Simulation summary

When MgWO4 (I41/a) is calculated with PBEsol (remark: doubtful), the hole conductivity effective mass (directional harmonic mean) is 1.805 m₀.

When PbNb2O6 (lead metaniobate) (C2/m, No. 12) is calculated with r²SCAN+rVV10 (remark: doubtful), the hole conductivity effective mass (directional harmonic mean) is 0.729 m₀.

When RbKAgTiOF5 (Imm2, No. 44) is calculated with PBEsol (remark: doubtful), the hole conductivity effective mass (directional harmonic mean) is 1.528 m₀.

We ran GLLB-SC on InAl3As4 (Pm, No. 6) and found that its hole conductivity effective mass (directional harmonic mean) is 0.299 m₀.